First-principles data

Task: estimate the DD-r2SCANH result for FNa₂RbTe (P4/mmm, #123).
Answer: calculated min. direct gap 3.299 eV

Task: estimate the r2SCAN result for BaCu2TiS3Se (P1).
Answer: calculated min. direct gap 1.070 eV